{"compound": "heavily nitrogen-doped Si3Ge (P-4m2) with 4.17% silicon-site substitution (1.5×10²¹ cm⁻³)", "system": "ordered alloy, periodic array of neutral dopants, site beside 4 Si, at the undoped r2SCAN lattice, site symmetry m, no spin-orbit coupling", "method": "TASK on r2SCAN geometries", "remark": "not checked against measurements; another form is close in energy, and other methods may prefer it", "shift on doping of the lowest level into which the valence band edge splits (minority spin) [eV]": -0.139, "spectral weight of the lowest level into which the valence band edge splits (minority spin) [%]": 57, "shift on doping of the second-lowest level into which the valence band edge splits (minority spin) [eV]": -0.022, "spectral weight of the second-lowest level into which the valence band edge splits (minority spin) [%]": 23}
{"compound": "P63mc 4H-SiC with 1.56% substitution of Si by N (7.6×10²⁰ cm⁻³)", "system": "periodically repeated neutral dopants, k site coordinated by 4 C, r2SCAN lattice constants of the pristine host, site symmetry m, no SOC", "method": "TASK on r2SCAN geometries", "remark": "not checked against measurements; another form is close in energy, and other methods may prefer it", "shift on doping of the lowest level into which the valence band edge splits (minority spin) [eV]": -0.236, "spectral weight of the lowest level into which the valence band edge splits (minority spin) [%]": 20, "shift on doping of the second-lowest level into which the valence band edge splits (minority spin) [eV]": 0.014, "spectral weight of the second-lowest level into which the valence band edge splits (minority spin) [%]": 48, "shift on doping of the third-lowest level into which the valence band edge splits (minority spin) [eV]": 0.503, "spectral weight of the third-lowest level into which the valence band edge splits (minority spin) [%]": 22}
{"compound": "GaN (space group P63mc) doped with 2.7×10²¹ cm⁻³ Se (6.25% of the N sublattice)", "system": "neutral dopants arranged periodically, fixed undoped r2SCAN cell, without spin-orbit interaction", "method": "LAK on r2SCAN geometries", "remark": "not checked against measurements; its carriers are neither clearly free nor bound", "shift on doping of the lowest level into which the valence band edge splits [eV]": -0.359, "spectral weight of the lowest level into which the valence band edge splits [%]": 34, "shift on doping of the second-lowest level into which the valence band edge splits [eV]": 0.234, "spectral weight of the second-lowest level into which the valence band edge splits [%]": 60}
{"compound": "2H-WS2 (P63/mmc) with N on 6.25% of the S sites (2.3×10²¹ cm⁻³)", "system": "bulk layered crystal, periodic array of neutral dopants, at the undoped r2SCAN+rVV10 lattice, no spin-orbit coupling", "method": "HSE06 on r2SCAN+rVV10 geometries", "remark": "not checked against measurements; its carriers are neither clearly free nor bound; the valence band edge is ill-defined", "shift on doping of the lowest level into which the valence band edge splits [eV]": -0.549, "spectral weight of the lowest level into which the valence band edge splits [%]": 43, "shift on doping of the second-lowest level into which the valence band edge splits [eV]": 1.067, "spectral weight of the second-lowest level into which the valence band edge splits [%]": 48}
{"compound": "GaAs (F-43m) with Cd on 1.56% of the Ga sites (3.4×10²⁰ cm⁻³)", "system": "periodic array of neutral dopants, at the undoped r2SCAN lattice, no spin-orbit coupling", "method": "LAK on r2SCAN geometries", "remark": "not checked against measurements", "shift on doping of the lowest level into which the valence band edge splits [eV]": -0.390, "spectral weight of the lowest level into which the valence band edge splits [%]": 9, "shift on doping of the second-lowest level into which the valence band edge splits [eV]": 0.082, "spectral weight of the second-lowest level into which the valence band edge splits [%]": 90}
{"compound": "P6_3mc ZnO with a substitutional Al_Zn concentration of 5.9×10²⁰ cm⁻³ (1.39% of Zn sites)", "system": "neutral dopants arranged periodically, fixed undoped r2SCAN cell, without spin-orbit interaction", "method": "LAK on r2SCAN geometries", "remark": "not checked against measurements", "shift on doping of the lowest level into which the valence band edge splits [eV]": -0.280, "spectral weight of the lowest level into which the valence band edge splits [%]": 12, "shift on doping of the second-lowest level into which the valence band edge splits [eV]": 0.008, "spectral weight of the second-lowest level into which the valence band edge splits [%]": 83}
{"compound": "heavily indium-doped Si3Ge (P-4m2) with 12.5% germanium-site substitution (1.5×10²¹ cm⁻³)", "system": "neutral dopants arranged periodically in an ordered alloy, fixed undoped r2SCAN cell, without spin-orbit interaction", "method": "r²SCAN", "remark": "not checked against measurements", "shift on doping of the lowest level into which the valence band edge splits [eV]": -0.850, "spectral weight of the lowest level into which the valence band edge splits [%]": 12, "shift on doping of the second-lowest level into which the valence band edge splits [eV]": 0.288, "spectral weight of the second-lowest level into which the valence band edge splits [%]": 85}
{"compound": "ZnO (space group P63mc) doped with 2.6×10²¹ cm⁻³ Sc (6.25% of the Zn sublattice)", "system": "neutral dopants arranged periodically, fixed undoped r2SCAN cell, without spin-orbit interaction", "method": "TASK on r2SCAN geometries", "remark": "not checked against measurements", "shift on doping of the lowest level into which the valence band edge splits [eV]": -0.618, "spectral weight of the lowest level into which the valence band edge splits [%]": 9, "shift on doping of the second-lowest level into which the valence band edge splits [eV]": -0.002, "spectral weight of the second-lowest level into which the valence band edge splits [%]": 75}
{"compound": "Si3Ge (P-4m2) with a substitutional In concentration of 1.9×10²⁰/cm³ (1.56% of Ge lattice sites)", "system": "neutral dopants arranged periodically in an ordered alloy, fixed undoped r2SCAN cell, without spin-orbit interaction", "method": "r²SCAN", "remark": "not checked against measurements", "shift on doping of the lowest level into which the valence band edge splits [eV]": -0.195, "spectral weight of the lowest level into which the valence band edge splits [%]": 16, "shift on doping of the second-lowest level into which the valence band edge splits [eV]": 0.074, "spectral weight of the second-lowest level into which the valence band edge splits [%]": 83}
{"compound": "R3m InGaZnO4 with 25% of the Zn atoms replaced by Y (3.1×10²¹ cm⁻³)", "system": "crystalline, Ga and Zn in distinct layers, ordered neutral dopants, lattice constants fixed at pristine r2SCAN values, SOC neglected", "method": "LAK on r2SCAN geometries", "remark": "not checked against measurements; the valence band edge is ill-defined", "shift on doping of the lowest level into which the valence band edge splits [eV]": -0.926, "spectral weight of the lowest level into which the valence band edge splits [%]": 22, "shift on doping of the second-lowest level into which the valence band edge splits [eV]": -0.496, "spectral weight of the second-lowest level into which the valence band edge splits [%]": 46}
{"compound": "4H-SiC (space group P6₃mc) in which P replaces 6.25% of the C atoms (3.0×10²¹ cm⁻³)", "system": "neutral impurity under periodic boundary conditions, hexagonal-layer site surrounded by 4 Si, site-symmetry group 3m, cell held at the undoped r2SCAN lattice, without spin-orbit coupling", "method": "LAK on r2SCAN geometries", "remark": "not checked against measurements; another form is close in energy, and other methods may prefer it; its carriers are neither clearly free nor bound", "shift on doping of the lowest level into which the valence band edge splits [eV]": -0.427, "spectral weight of the lowest level into which the valence band edge splits [%]": 31, "shift on doping of the second-lowest level into which the valence band edge splits [eV]": 0.327, "spectral weight of the second-lowest level into which the valence band edge splits [%]": 64}
{"compound": "3C-SiC (space group F-43m) doped with 1.5×10²¹ cm⁻³ N occupying 3.12% of the Si sites", "system": "neutral dopants in a periodic supercell, lattice constants fixed at the undoped r2SCAN values, 3m site symmetry, without SOC", "method": "LAK on r2SCAN geometries", "remark": "not checked against measurements; the valence band edge is ill-defined", "shift on doping of the lowest level into which the valence band edge splits (minority spin) [eV]": -0.607, "spectral weight of the lowest level into which the valence band edge splits (minority spin) [%]": 11, "shift on doping of the second-lowest level into which the valence band edge splits (minority spin) [eV]": -0.006, "spectral weight of the second-lowest level into which the valence band edge splits (minority spin) [%]": 64, "shift on doping of the third-lowest level into which the valence band edge splits (minority spin) [eV]": 0.621, "spectral weight of the third-lowest level into which the valence band edge splits (minority spin) [%]": 20}
{"compound": "P63mc 4H-SiC with 0.781% substitution of Si by Ga (3.8×10²⁰ cm⁻³)", "system": "neutral impurity under periodic boundary conditions, hexagonal-layer site surrounded by 4 C, site-symmetry group 3m, cell held at the undoped r2SCAN lattice, without spin-orbit coupling", "method": "LAK on r2SCAN geometries", "remark": "not checked against measurements; another form is close in energy, and other methods may prefer it; its carriers are neither clearly free nor bound; the valence band edge is ill-defined", "shift on doping of the lowest level into which the valence band edge splits [eV]": -0.131, "spectral weight of the lowest level into which the valence band edge splits [%]": 26, "shift on doping of the second-lowest level into which the valence band edge splits [eV]": 0.090, "spectral weight of the second-lowest level into which the valence band edge splits [%]": 71}
{"compound": "Ti-doped In2O3 (Ia-3, 6.25% of In sites substituted, 1.9×10²¹ cm⁻³)", "system": "ordered neutral dopants, site CN = 6 (O neighbors), undoped-host lattice (r2SCAN), site sym. 2, w/o SOC", "method": "HSE06 on r2SCAN geometries", "remark": "not checked against measurements; another form is close in energy, and other methods may prefer it", "shift on doping of the lowest level into which the valence band edge splits [eV]": -0.095, "spectral weight of the lowest level into which the valence band edge splits [%]": 13, "shift on doping of the second-lowest level into which the valence band edge splits [eV]": -0.050, "spectral weight of the second-lowest level into which the valence band edge splits [%]": 69}
{"compound": "3C-SiC (F-43m) with Bi on 3.12% of the C sites (1.5×10²¹ cm⁻³)", "system": "periodic array of neutral dopants, at the undoped r2SCAN lattice, no spin-orbit coupling", "method": "TASK on r2SCAN geometries", "remark": "not checked against measurements; the valence band edge is ill-defined", "shift on doping of the lowest level into which the valence band edge splits [eV]": -0.431, "spectral weight of the lowest level into which the valence band edge splits [%]": 56, "shift on doping of the second-lowest level into which the valence band edge splits [eV]": 0.651, "spectral weight of the second-lowest level into which the valence band edge splits [%]": 40}
{"compound": "germanium-doped InP (F-43m) with a dopant concentration of 3.1×10²⁰ atoms/cm³ (1.56% of the phosphorus replaced)", "system": "periodic doping, neutral charge state, lattice vectors held at pristine r2SCAN+rVV10 values, SOC off", "method": "r²SCAN", "remark": "not checked against measurements; its carriers are neither clearly free nor bound; the valence band edge is ill-defined", "shift on doping of the lowest level into which the valence band edge splits [eV]": -0.241, "spectral weight of the lowest level into which the valence band edge splits [%]": 23, "shift on doping of the second-lowest level into which the valence band edge splits [eV]": 0.131, "spectral weight of the second-lowest level into which the valence band edge splits [%]": 76}
{"compound": "heavily nitrogen-doped Si3Ge (P-4m2) with 12.5% germanium-site substitution (1.5×10²¹ cm⁻³)", "system": "ordered alloy, periodic array of neutral dopants, at the undoped r2SCAN lattice, site symmetry m, no spin-orbit coupling", "method": "TASK on r2SCAN geometries", "remark": "not checked against measurements; another form is close in energy, and other methods may prefer it", "shift on doping of the lowest level into which the valence band edge splits (minority spin) [eV]": -0.158, "spectral weight of the lowest level into which the valence band edge splits (minority spin) [%]": 46, "shift on doping of the second-lowest level into which the valence band edge splits (minority spin) [eV]": -0.061, "spectral weight of the second-lowest level into which the valence band edge splits (minority spin) [%]": 31}
{"compound": "P6_3mc GaN with a substitutional Si_Ga concentration of 6.1×10²⁰ cm⁻³ (1.39% of Ga sites)", "system": "neutral dopants arranged periodically, fixed undoped r2SCAN cell, without spin-orbit interaction", "method": "TASK on r2SCAN geometries", "remark": "not checked against measurements", "shift on doping of the lowest level into which the valence band edge splits [eV]": -0.371, "spectral weight of the lowest level into which the valence band edge splits [%]": 9, "shift on doping of the second-lowest level into which the valence band edge splits [eV]": -0.003, "spectral weight of the second-lowest level into which the valence band edge splits [%]": 89}
{"compound": "Nb-substituted In2O3 (Ia-3, 3.12% of In atoms replaced, dopant density 9.5×10²⁰ cm⁻³)", "system": "ordered neutral dopants, site CN = 6 (O neighbors), undoped-host lattice (r2SCAN), site sym. 2, w/o SOC", "method": "r²SCAN", "remark": "not checked against measurements; another form is close in energy, and other methods may prefer it", "shift on doping of the lowest level into which the valence band edge splits [eV]": -0.299, "spectral weight of the lowest level into which the valence band edge splits [%]": 8, "shift on doping of the second-lowest level into which the valence band edge splits [eV]": -0.060, "spectral weight of the second-lowest level into which the valence band edge splits [%]": 82}
{"compound": "3C-SiC (F-43m) with As on 3.7% of the C sites (1.8×10²¹ cm⁻³)", "system": "periodic array of neutral dopants, at the undoped r2SCAN lattice, no spin-orbit coupling", "method": "r²SCAN", "remark": "not checked against measurements", "shift on doping of the lowest level into which the valence band edge splits [eV]": -0.502, "spectral weight of the lowest level into which the valence band edge splits [%]": 16, "shift on doping of the second-lowest level into which the valence band edge splits [eV]": 0.119, "spectral weight of the second-lowest level into which the valence band edge splits [%]": 82}
{"compound": "ZnO (P63mc) with In on 1.39% of the Zn sites (5.9×10²⁰ cm⁻³)", "system": "periodic array of neutral dopants, at the undoped r2SCAN lattice, no spin-orbit coupling", "method": "LAK on r2SCAN geometries", "remark": "not checked against measurements", "shift on doping of the lowest level into which the valence band edge splits [eV]": -0.251, "spectral weight of the lowest level into which the valence band edge splits [%]": 9, "shift on doping of the second-lowest level into which the valence band edge splits [eV]": 0.010, "spectral weight of the second-lowest level into which the valence band edge splits [%]": 88}
{"compound": "diamond (Fd-3m) with 1.56% of the C atoms replaced by N (2.8×10²¹ cm⁻³)", "system": "neutral dopants in a periodic supercell, lattice constants fixed at the undoped r2SCAN values, 3m site symmetry, without SOC", "method": "LAK on r2SCAN geometries", "remark": "not checked against measurements", "shift on doping of the lowest level into which the valence band edge splits (minority spin) [eV]": -0.098, "spectral weight of the lowest level into which the valence band edge splits (minority spin) [%]": 66, "shift on doping of the second-lowest level into which the valence band edge splits (minority spin) [eV]": 0.187, "spectral weight of the second-lowest level into which the valence band edge splits (minority spin) [%]": 30}
{"compound": "Ge-substituted InAs (F-43m, As-site dopant fraction 6.25%, dopant concentration 1.1×10²¹ cm⁻³)", "system": "periodic doping, neutral charge state, lattice vectors held at pristine r2SCAN+rVV10 values, SOC off", "method": "LAK on r2SCAN geometries", "remark": "not checked against measurements", "shift on doping of the lowest level into which the valence band edge splits [eV]": -0.642, "spectral weight of the lowest level into which the valence band edge splits [%]": 8, "shift on doping of the second-lowest level into which the valence band edge splits [eV]": 0.206, "spectral weight of the second-lowest level into which the valence band edge splits [%]": 91}
{"compound": "4H-SiC (P63mc) with N on 6.25% of the Si sites (3.0×10²¹ cm⁻³)", "system": "periodic array of neutral dopants, site beside 4 C (quasi-cubic), at the undoped r2SCAN lattice, site symmetry m, no spin-orbit coupling", "method": "TASK on r2SCAN geometries", "remark": "not checked against measurements; another form is close in energy, and other methods may prefer it; the valence band edge is ill-defined", "shift on doping of the lowest level into which the valence band edge splits (minority spin) [eV]": -0.343, "spectral weight of the lowest level into which the valence band edge splits (minority spin) [%]": 14, "shift on doping of the second-lowest level into which the valence band edge splits (minority spin) [eV]": -0.147, "spectral weight of the second-lowest level into which the valence band edge splits (minority spin) [%]": 9, "shift on doping of the third-lowest level into which the valence band edge splits (minority spin) [eV]": 0.026, "spectral weight of the third-lowest level into which the valence band edge splits (minority spin) [%]": 46}
{"compound": "ZnO (space group P63mc) doped with 2.6×10²¹ cm⁻³ Al (6.25% of the Zn sublattice)", "system": "neutral dopants arranged periodically, fixed undoped r2SCAN cell, without spin-orbit interaction", "method": "TASK on r2SCAN geometries", "remark": "not checked against measurements", "shift on doping of the lowest level into which the valence band edge splits [eV]": -0.631, "spectral weight of the lowest level into which the valence band edge splits [%]": 9, "shift on doping of the second-lowest level into which the valence band edge splits [eV]": -0.034, "spectral weight of the second-lowest level into which the valence band edge splits [%]": 74}
{"compound": "Si3Ge (P-4m2) with a substitutional In concentration of 2.5×10²⁰/cm³ (2.08% of Ge lattice sites)", "system": "neutral dopants arranged periodically in an ordered alloy, fixed undoped r2SCAN cell, without spin-orbit interaction", "method": "r²SCAN", "remark": "not checked against measurements", "shift on doping of the lowest level into which the valence band edge splits [eV]": -0.214, "spectral weight of the lowest level into which the valence band edge splits [%]": 17, "shift on doping of the second-lowest level into which the valence band edge splits [eV]": 0.098, "spectral weight of the second-lowest level into which the valence band edge splits [%]": 80}
{"compound": "4H-SiC (P63mc) with B on 0.781% of the Si sites (3.8×10²⁰ cm⁻³)", "system": "periodic array of neutral dopants, site beside 4 C (hexagonal), at the undoped r2SCAN lattice, site symmetry 3m, no spin-orbit coupling", "method": "LAK on r2SCAN geometries", "remark": "not checked against measurements; another form is close in energy, and other methods may prefer it", "shift on doping of the lowest level into which the valence band edge splits [eV]": -0.153, "spectral weight of the lowest level into which the valence band edge splits [%]": 16, "shift on doping of the second-lowest level into which the valence band edge splits [eV]": 0.084, "spectral weight of the second-lowest level into which the valence band edge splits [%]": 83}
{"compound": "3C-SiC (space group F-43m) doped with 3.0×10²¹ cm⁻³ As occupying 6.25% of the C sites", "system": "neutral dopants arranged periodically, fixed undoped r2SCAN cell, without spin-orbit interaction", "method": "TASK on r2SCAN geometries", "remark": "not checked against measurements", "shift on doping of the lowest level into which the valence band edge splits [eV]": -0.990, "spectral weight of the lowest level into which the valence band edge splits [%]": 13, "shift on doping of the second-lowest level into which the valence band edge splits [eV]": 0.153, "spectral weight of the second-lowest level into which the valence band edge splits [%]": 84}
{"compound": "ZnO (P63mc) with Zr on 1.39% of the Zn sites (5.9×10²⁰ cm⁻³)", "system": "periodic array of neutral dopants, at the undoped r2SCAN lattice, no spin-orbit coupling", "method": "TASK on r2SCAN geometries", "remark": "not checked against measurements", "shift on doping of the lowest level into which the valence band edge splits [eV]": -0.303, "spectral weight of the lowest level into which the valence band edge splits [%]": 17, "shift on doping of the second-lowest level into which the valence band edge splits [eV]": 0.063, "spectral weight of the second-lowest level into which the valence band edge splits [%]": 75}
{"compound": "P6_3mc GaN with a substitutional Ge_N concentration of 6.1×10²⁰ cm⁻³ (1.39% of N sites)", "system": "neutral dopants arranged periodically, fixed undoped r2SCAN cell, without spin-orbit interaction", "method": "r²SCAN", "remark": "not checked against measurements", "shift on doping of the lowest level into which the valence band edge splits (majority spin) [eV]": -0.067, "spectral weight of the lowest level into which the valence band edge splits (majority spin) [%]": 76, "shift on doping of the second-lowest level into which the valence band edge splits (majority spin) [eV]": 0.740, "spectral weight of the second-lowest level into which the valence band edge splits (majority spin) [%]": 15}
{"compound": "F-doped In2O3 (Ia-3, 4.17% of O sites substituted, 1.9×10²¹ cm⁻³)", "system": "neutral dopants arranged periodically, fixed undoped r2SCAN cell, without spin-orbit interaction", "method": "r²SCAN", "remark": "not checked against measurements", "shift on doping of the lowest level into which the valence band edge splits [eV]": -0.098, "spectral weight of the lowest level into which the valence band edge splits [%]": 35, "shift on doping of the second-lowest level into which the valence band edge splits [eV]": -0.021, "spectral weight of the second-lowest level into which the valence band edge splits [%]": 60}
{"compound": "2H-MoSe2 (P63/mmc) with N on 2.08% of the Se sites (6.7×10²⁰ cm⁻³)", "system": "bulk layered crystal, periodic array of neutral dopants, at the undoped r2SCAN+rVV10 lattice, no spin-orbit coupling", "method": "r2SCAN on r2SCAN+rVV10 geometries", "remark": "not checked against measurements; its carriers are neither clearly free nor bound; the valence band edge is ill-defined", "shift on doping of the lowest level into which the valence band edge splits (minority spin) [eV]": -0.394, "spectral weight of the lowest level into which the valence band edge splits (minority spin) [%]": 31, "shift on doping of the second-lowest level into which the valence band edge splits (minority spin) [eV]": 0.245, "spectral weight of the second-lowest level into which the valence band edge splits (minority spin) [%]": 64}